Calculated properties

formula; space group; case; method; ionization energy [eV]
NaAuI3; C2/m; (010) face, 8.1 Å thick; rVV10; 6.31